PBEsol gives NbIr$_3$ (Pm$\bar{3}$m, #221) an electronic density of states near the Fermi level (within about 0.4 eV) of 0.430 states/eV per atom.
LDA gives germanium incorporated on the silicon sublattice (Ge$_\text{Si}$) in B2 iron monosilicide (1 out of 16) an electronic density of states near the Fermi level (within about 0.4 eV) of 0.508 states/eV per atom.